Computed values

When Mg₈RhAu₂ (C2/m, No. 12) is calculated with r2SCAN meta-GGA, the ε1 at 633 nm is -9.0 and the ε2 at 633 nm is 15. When full-Heusler Ni₂TiSn is calculated with r2SCAN meta-GGA, the ε1 at 633 nm is 12 and the ε2 at 633 nm is 16. When NaTlTe₂ (P6̄m2, No. 187) is calculated with r²SCAN+rVV10, the ε1 at 633 nm is 0.57 and the ε2 at 633 nm is 6.0. When SrLaI₄ (C2/c, No. 15) is calculated with r²SCAN+rVV10, the ε1 at 633 nm is 3.5 and the ε2 at 633 nm is 1.7. We ran r2SCAN meta-GGA on Mo₄SnGeC₂ (P6̄m2, No. 187) and found that its ε1 at 633 nm is -7.2 and its ε2 at 633 nm is 22. When Sc₃CuC₂ (P6₃/mmc, No. 194) is calculated with r2SCAN meta-GGA, the ε1 at 633 nm is -4.0 and the ε2 at 633 nm is 31. We ran r2SCAN meta-GGA on Zr₂Ni₆Zn (C2/m, No. 12) and found that its ε1 at 633 nm is -5.9 and its ε2 at 633 nm is 20. We ran r2SCAN meta-GGA on Ag₆ZnSb (P1̄, No. 2) and found that its ε1 at 633 nm is -12 and its ε2 at 633 nm is 21. When Y₄ZrSb₅ (I4/mmm, No. 139) is calculated with r²SCAN+rVV10, the ε1 at 633 nm is 7.8 and the ε2 at 633 nm is 11. We ran r2SCAN meta-GGA on Mg₂IrAu (I4/mmm, No. 139) and found that its ε1 at 633 nm is -10 and its ε2 at 633 nm is 19. We ran r2SCAN meta-GGA on SrCu₃Ga (Imma, No. 74) and found that its ε1 at 633 nm is -11 and its ε2 at 633 nm is 10. When Rh₄SnSb (Cmcm, No. 63) is calculated with r2SCAN meta-GGA, the ε1 at 633 nm is -2.8 and the ε2 at 633 nm is 30. We ran r2SCAN meta-GGA on LiY₃Rh₂ (P3̄m1, No. 164) and found that its ε1 at 633 nm is -3.6 and its ε2 at 633 nm is 14. We ran r2SCAN meta-GGA on Hf₃CPN (P3̄m1, No. 164) and found that its ε1 at 633 nm is -8.8 and its ε2 at 633 nm is 14. When TiRuSi (Ima2) is calculated with r2SCAN meta-GGA, the ε1 at 633 nm is 13 and the ε2 at 633 nm is 30. We ran r2SCAN meta-GGA on ordered Hf₀.₅Zr₀.₅Ni₂ (F4̄3m, No. 216) and found that its ε1 at 633 nm is -14 and its ε2 at 633 nm is 27. When CrMnRhZn (F4̄3m, No. 216) is calculated with r2SCAN meta-GGA, the ε1 at 633 nm is -0.87 and the ε2 at 633 nm is 18. We ran r2SCAN meta-GGA on La4PtAg2In (R-3m) and found that its ε1 at 633 nm is -1.3 and its ε2 at 633 nm is 18. When Ga₃Sn₄ (C2/m, No. 12) is calculated with r2SCAN meta-GGA, the ε1 at 633 nm is -45 and the ε2 at 633 nm is 16. When CaIn₂ (Imma, No. 74) is calculated with r2SCAN meta-GGA, the ε1 at 633 nm is 0.51 and the ε2 at 633 nm is 30. When La6N5F (C2/m) is calculated with r2SCAN meta-GGA, the ε1 at 633 nm is 2.7 and the ε2 at 633 nm is 0.75. We ran r2SCAN meta-GGA on Nb₁₂Bi₃Sb (Pmmm, No. 47) and found that its ε1 at 633 nm is 6.8 and its ε2 at 633 nm is 29. When SrAu₆Zn₆ (Immm, No. 71) is calculated with r2SCAN meta-GGA, the ε1 at 633 nm is -18 and the ε2 at 633 nm is 15. When MnP-type cobalt monophosphide is calculated with r2SCAN meta-GGA, the ε1 at 633 nm is 9.3 and the ε2 at 633 nm is 22. When Y₂FeB₁₀ (Pbam, No. 55) is calculated with r2SCAN meta-GGA, the ε1 at 633 nm is 12 and the ε2 at 633 nm is 11. We ran r²SCAN+rVV10 on Ba₆PSe₂Br₃ (C2/m, No. 12) and found that its ε1 at 633 nm is 2.4 and its ε2 at 633 nm is 0.31. When MgGaSn₂ (P4/mmm, No. 123) is calculated with r2SCAN meta-GGA, the ε1 at 633 nm is -39 and the ε2 at 633 nm is 30. We ran r2SCAN meta-GGA on Hf₂Ta₂C₃ (C2/m, No. 12) and found that its ε1 at 633 nm is 3.1 and its ε2 at 633 nm is 16. When Fe₃RhPd₂ (Cmmm, No. 65) is calculated with r2SCAN meta-GGA, the ε1 at 633 nm is -1.6 and the ε2 at 633 nm is 28. When Rh₂CuSn₂ (Pmma, No. 51) is calculated with r2SCAN meta-GGA, the ε1 at 633 nm is 1.2 and the ε2 at 633 nm is 11. When Sc₄Ru₃Ag (P4/mmm, No. 123) is calculated with r2SCAN meta-GGA, the ε1 at 633 nm is -3.5 and the ε2 at 633 nm is 16. We ran r2SCAN meta-GGA on Ag₅AsS₅ (C2/m, No. 12) and found that its ε1 at 633 nm is 5.3 and its ε2 at 633 nm is 5.9.